Calculated properties

| crystal | space group | case | theory | remark | result |
|---|---|---|---|---|---|
| hydroxylated wurtzite ZnO(0001) slab with 5.6 bridging OH per square nanometre | - | etch step *Zn + *OH + HF(g) + HF(g) → *Zn-F + HF(g) + H2O(g) (HF turning OH into H2O, with a second HF as the proton's relay), 1.08 nm² cell | RPBE//r2SCAN+rVV10 | not checked against measurements; the polar slab has an unscreened field | reaction energy (from the separated reactants to the separated products) -0.49 eV; reaction energy (from the separated reactants to the separated products, at the best site found) -0.58 eV |
| wurtzite gallium nitride | P63mc | Cr atom occupying a Ga lattice site, charge -1, spin 2, about C3v symmetry, nucleus: N with 3 Ga at 1.92 Å and 1 Cr at 2.02 Å, 2.02 Å from the atom with the most spin | HSE | - | principal ¹⁴N hyperfine value (smallest in size) -2.78 MHz; principal ¹⁴N hyperfine value (middle in size) -2.78 MHz; principal ¹⁴N hyperfine value (largest in size) -3.73 MHz; core-polarization part of the isotropic ¹⁴N hyperfine coupling 0.26 MHz |
| amorphous In-Ga oxide (In:Ga = 2:1) | - | In atom (bonded to 7 O; to 6 O without the defect; 3.25 Å from the defect) at interstitial H (charge -1; as a hydroxyl; nearest metals Ga at 2.6 Å, In at 2.7 Å, In at 2.7 Å, In at 2.8 Å and Ga at 3.0 Å) | HSE06 on r2SCAN geometries | such values missed their lab check, which had only other elements; a learned potential made the glass; it may ionize in a larger cell; metals trap two of the electrons, and in HSE06 such forms are almost never as stable as charge +1 | quadrupole coupling C_Q of ¹¹⁵In -230 MHz |
| Mg_2/β-Si3N4(0001) (bare surface) | - | lowest form found, unreacted with the surface | GGA-PBEsol | the same calculation in r2SCAN+rVV10 missed its lab check; the surface is metastable, as it has a lower form | energy per atom relative to the bulk metal -1.46 eV; binding energy per atom against free atoms (positive if bound) 3.18 eV |
| monoclinic zirconia | P21/c | Hf atom occupying a Zr lattice site adjacent to a Nb atom occupying a Zr lattice site, charge -1, spin 1, about C1 symmetry, nucleus: O with 3 Zr at 2.15 to 2.23 Å and 1 Nb at 2.28 Å, 2.28 Å from the atom with the most spin | PBEsol on HSE06 geometries | - | isotropic ¹⁷O hyperfine coupling a 0.97 MHz; axial ¹⁷O hyperfine coupling b (A∥ = a + 2b) 1.57 MHz; quadrupole coupling eQVzz/h of ¹⁷O 0.58 MHz; net spin on the atom (in its Voronoi cell) 0.049 electrons |
| hafnium oxide (HfO2) | Pca21 | Sr atom occupying a Hf lattice site, charge -1, spin 1/2, about C1 symmetry, nucleus: Hf with 7 O at 2.04 to 2.25 Å, 3.11 Å from the atom with the most spin | HSE | this charge is never the stable one; the electron may be partly the host's own; the isotropic part lacks core polarization | isotropic ¹⁷⁷Hf hyperfine coupling a -6.06 MHz; axial ¹⁷⁷Hf hyperfine coupling b (A∥ = a + 2b) -0.26 MHz |
| Pb-doped Sr4Ti3O10 (Ruddlesden-Popper phase, 2 Sr replaced per 2 formula units) | - | lowest arrangement found, stress-free, space group P1, the ideal Ruddlesden-Popper cell's axes a ≤ b, single domain at 0 K and fixed strain | GGA-PBEsol | the same calculation in r2SCAN+rVV10 missed its lab check; a very soft mode makes the permittivity uncertain along one axis; functionals disagree on whether it's polar; the cell is polar, so this may be a frozen ferroelectric's response | mean static permittivity 252; static permittivity along a 408; static permittivity along b 263; static permittivity along c 86.0 |
| bare W(110) | - | ordered monolayer of the carboxylic acid C12H22O2 (R-COOH → RCOO* + ½ H2, R = undec-10-enyl), 3.54 molecules per nm², 1 per cell | rev-vdW-DF2 | this kind of calculation missed its lab check; such tilts were far too large; a carboxylate has bent over, and binds through its carbon too | tilt of the tails from the surface normal 53 degrees |